CuSrGe2Si [I4mm] by r2SCAN meta-GGA → N(E) within ~0.2 eV of E_F 0.185 states/eV per atom, unscreened plasma energy averaged over polarisation directions 5.316 eV, intraband plasma frequency ω_p (E ∥ ab) 6.322 eV, c-axis Drude plasma frequency 2.201 eV, (ρλ)_avg over directions 20.71 10⁻¹⁶ Ω m², resistivity–mean free path product in the basal plane 15.14 10⁻¹⁶ Ω m²
ZnAgLi2 [P4/mmm], under 6 GPa pressure by GGA-PBEsol → N(E) within ~0.2 eV of E_F 0.294 states/eV per atom
TiNa2Cs2Te4 [C222] by r2SCAN meta-GGA → formation enthalpy -1.2 eV per atom
CaGa2Al2 [P4/nmm] by BEEF-vdW → N(E) within ~0.2 eV of E_F 0.231 states/eV per atom
Be3Cd3Se5Te [P3m1] by GGA-PBEsol → electron band mass 0.14 m_e
Zn4BeSe4Te [Cm] by r2SCANh+SOC → calculated E_g (direct) 2.357 eV
V4Ni [C2/m], +3% biaxial strain in the (001) plane by MEAM (force field) → ΔE vs. the undeformed cell 21.34 meV/atom, average of the two in-plane principal stresses (tension taken as positive) 8.524 GPa
CoCaS2O8 [C2/m] by HSE06 hybrid DFT → unit-cell edge length a 8.106 Å, unit cell dimension b 5.239 Å, c-axis length 7.126 Å, ρ_calc 3.198 g/cc, average nearest-neighbor distance ⟨d_NN⟩ 1.588 Å, conventional unit cell angle β 92.40 degrees